DFT results

When Fm-3m Cu(111) on Fm-3m MnO(100) is calculated with r²SCAN+rVV10 with HSE06 band edges (remark: this method failed a lab check: a barrier's change between two metals on one substrate), the n-type barrier height is 1.32 eV and the p-type barrier height is 1.69 eV.
We ran r²SCAN+rVV10 with HSE06 band edges on the Co<sub>2</sub>FeGa (100)/PtP<sub>2</sub> (100) interface (remark: this method failed a lab check: a barrier's change between two metals on one substrate) and found that its n-type barrier height is 0.848 eV and its p-type barrier height is 0.909 eV.
When the Ta<sub>2</sub>C (10-10)/LaP (100) interface is calculated with r²SCAN+rVV10 with HSE06 band edges (remark: this method failed a lab check: a barrier's change between two metals on one substrate), the n-type barrier height is -0.459 eV and the p-type barrier height is 0.533 eV.
We ran r²SCAN+rVV10 with HSE06 band edges on ML arsenene in contact with Ga (010) (remark: the sheet didn't stay whole; this method failed a lab check: a barrier's change between two contacts, against spectra) and found that its n-type barrier height is 0.718 eV and its p-type barrier height is 1.39 eV.
When Re(0001) on CaF2(111) (fluorite structure) is calculated with r²SCAN+rVV10 with HSE06 band edges, the n-type barrier height is 3.71 eV.
We ran r²SCAN+rVV10 with HSE06 band edges on the In (001)/NdBO<sub>3</sub> (101) interface (remark: this method failed a lab check: a barrier's change between two metals on one substrate; 4f levels left out) and found that its n-type barrier height is 2.40 eV and its p-type barrier height is 4.02 eV.
We ran r²SCAN with hybrid band edges on Hf<sub>0.8</sub>Zr<sub>0.2</sub>O<sub>1.22</sub>N<sub>0.52</sub>/4H-SiC (remark: a learned potential made the glass; this method failed a lab check: barrier for electrons) and found that its conduction band offset (barrier for electrons) is 0.0100 eV.
We ran r²SCAN with hybrid band edges on Ge<sub>0.9</sub>Zr<sub>0.1</sub>O<sub>2</sub>/GaN (remark: a learned potential made the glass; this method failed a lab check: barrier for electrons) and found that its conduction band offset (barrier for electrons) is 1.38 eV.
When the NbAs<sub>2</sub> (001)/Mg<sub>3</sub>P<sub>2</sub> (110) interface is calculated with r²SCAN+rVV10 with HSE06 band edges (remark: this method failed a lab check: a barrier's change between two metals on one substrate), the n-type barrier height is 0.441 eV and the p-type barrier height is 1.79 eV.
When the V<sub>3</sub>B<sub>4</sub> (001)/NaYS<sub>2</sub> (0001) interface is calculated with r²SCAN+rVV10 with HSE06 band edges (remark: this method failed a lab check: a barrier's change between two metals on one substrate), the n-type barrier height is 0.572 eV and the p-type barrier height is 2.61 eV.
We ran r²SCAN+rVV10 with HSE06 band edges on the ZrRu (110)/Gd<sub>2</sub>O<sub>3</sub> (110) interface (remark: this method failed a lab check: a barrier's change between two metals on one substrate; 4f levels left out) and found that its n-type barrier height is 1.46 eV and its p-type barrier height is 3.93 eV.
When Pm-3m LaPd3(111) on I4/mmm Ba2HfS4(001) is calculated with r²SCAN+rVV10 with HSE06 band edges (remark: this method failed a lab check: a barrier's change between two metals on one substrate), the n-type barrier height is -0.334 eV and the p-type barrier height is 1.96 eV.
When the HfSi<sub>2</sub> (010)/Cu<sub>2</sub>ZnGeSe<sub>4</sub> (001) interface is calculated with r²SCAN+rVV10 with HSE06 band edges (remark: this method failed a lab check: a barrier's change between two metals on one substrate), the n-type barrier height is 0.314 eV and the p-type barrier height is 0.481 eV.
We ran r²SCAN+rVV10 with HSE06 band edges on the Ag (111)/BaS<sub>3</sub> (001) interface, lattice match 3 (remark: this method failed a lab check: a barrier's change between two metals on one substrate) and found that its n-type barrier height is 0.727 eV and its p-type barrier height is 1.72 eV.
When the LaTe (100)/SiO<sub>2</sub> (001) (P4<sub>1</sub>2<sub>1</sub>2) interface is calculated with r²SCAN+rVV10 with HSE06 band edges (remark: this method failed a lab check: a barrier's change between two metals on one substrate), the n-type barrier height is 1.64 eV and the p-type barrier height is 5.92 eV.
When the MoSi<sub>2</sub> (101)/NaNO<sub>3</sub> (0001) interface is calculated with r²SCAN+rVV10 with HSE06 band edges (remark: this method failed a lab check: a barrier's change between two metals on one substrate), the n-type barrier height is 0.592 eV and the p-type barrier height is 4.54 eV.